First-principles data

4H-carborundum (P6₃mc), silicon–boron complex (Si_C–B_C), 4H structure, charge state +1, at the carbon site coordinated by 4 silicon atoms at 1.89 Å; r2SCAN (remark: such values missed their lab check; the frozen core may make Si's shifts 10 to 20% too large); Si 2p binding energy shift relative to defect-free bulk in the initial-state approximation (single atom 3.3 Å from the defect centre) 0.69 eV; Si 2p binding energy shift relative to defect-free bulk in the initial-state approximation (single atom 3.4 Å from the defect centre) 0.39 eV; Si 2p binding energy shift relative to defect-free bulk in the initial-state approximation (single atom 3.6 Å from the defect centre) 0.58 eV